DFT results

Q: What does SCAN give for a two-dimensional structure of BaC2F2O6Pb2 in R-3m (3-layer)?
A: The IP is 5.51 eV.

Q: What does HSEsol give for a two-dimensional structure of B2C8CuN8 in C2/m (1-layer-thick film)?
A: The IP is 10.69 eV.

Q: What does PBEsol give for the CdSeTe4Zn4(11-20) surface in R3m (6.4 Å thick film)?
A: The IP is 5.32 eV.

Task: estimate the HSE06 result for the BiK3O4(110) surface in P-1 (7.6 Å thick film).
Answer: IP 5.26 eV

Task: estimate the HSE06 result for the BaBiCuSe3(010) surface in P2_1/m (6.2 Å thick film).
Answer: IP 4.73 eV

Q: What does HSE06 give for the (001) surface of Ag2GeS3 in P21/c (11.7 Å film)?
A: The IP is 6.23 eV.

Q: What does HSE06 give for the (110) surface of CsBaIrH6 in F-43m (5.8 Å film)?
A: The IP is 4.75 eV.

Task: estimate the LDA result for the As2Li3Y(10-10) surface in P-3m1 (10.9 Å thick film).
Answer: IP 4.04 eV

Q: What does r2SCAN give for a two-dimensional structure of Hf2Se6Ti?
A: The IP is 5.74 eV.

Task: estimate the TASK result for the BiNa2Rb(110) surface in Fm-3m (16.9 Å thick film).
Answer: IP 2.38 eV

Task: estimate the PBEsol result for the BrNaO2S(010) surface in P2_1/m (8.2 Å thick film).
Answer: IP 6.49 eV

Task: estimate the LDA result for the AlGa4Sb5(100) surface in I-4m2 (4.3 Å thick film).
Answer: IP 5.05 eV

Task: estimate the SOGGA result for the CdGaNO(100) surface in Pca2_1 (11.6 Å thick film).
Answer: IP 5.30 eV

Task: estimate the HISS result for the (010) surface of YScInN3 in Pmmn (4.7 Å film).
Answer: IP 4.54 eV

Q: What does HSE06 give for the BiCuS2(11-20) surface in R-3m (10.4 Å thick film)?
A: The IP is 5.37 eV.

Task: estimate the r2SCAN result for the (100) surface of Sr4SbBr5 in C2/m (9.2 Å film).
Answer: IP 3.74 eV

Q: What does PBEsol give for the CaCuLaTe3(110) surface in P2_1/m (7.7 Å thick film)?
A: The IP is 4.37 eV.

Task: estimate the PBEsol result for the BeSTe2Zn2(10-10) surface in P6_3mc (6.9 Å thick film).
Answer: IP 5.06 eV

Q: What does rSCAN give for the GeHfO4(100) surface in P-42_1m (11.6 Å thick film)?
A: The IP is 7.86 eV.

Task: estimate the HISS+SOC result for a sheet of Te2Se in P63mc (1 layer) (remark: doubtful).
Answer: IP 6.11 eV

Q: What does PBEsol give for the Cd2HgS3(11-20) surface in P3m1 (6.2 Å thick film)?
A: The IP is 5.74 eV.

Q: What does r²SCAN+rVV10 give for the Bi2CaO4(001) surface in C2/m (18.3 Å thick film)?
A: The IP is 5.83 eV.

Task: estimate the PBEsol result for the Cd2SeTe2Zn(100) surface in I-4m2 (4.4 Å thick film).
Answer: IP 5.34 eV

Q: What does HISS+SOC give for the (100) surface of TlPbBr3 in Cmcm (8.7 Å film)?
A: The IP is 6.82 eV.

Task: estimate the TASK result for the CdK2S4Sn(001) surface in I-42m (16.8 Å thick film).
Answer: IP 5.87 eV

Q: What does r²SCAN+rVV10 give for a sheet of BiSb2GaTe6 in P1 (1 layer) (remark: doubtful)?
A: The IP is 5.36 eV.

Q: What does HSE06 give for the (100) facet of plattnerite (O2Pb) (7.5 Å thick film)?
A: The IP is 8.44 eV.

Task: estimate the LDA result for the Hg5SeTe4(100) surface in I-4 (5.1 Å thick film).
Answer: IP 5.28 eV

Q: What does HSE06 give for the In2S(10-10) surface in P31m (17.1 Å thick film)?
A: The IP is 4.20 eV.

Q: What does LDA give for the (100) surface of BaCaCdAs2 in Cmc21 (4.4 Å film)?
A: The IP is 2.85 eV.

Task: estimate the optB88-vdW result for the Cd3S3SeZn(010) surface in Cm (6.1 Å thick film).
Answer: IP 6.21 eV

Q: What does HSEsol give for the GdNbO4(001) surface in I4_1/a (11.0 Å thick film)?
A: The IP is 8.25 eV.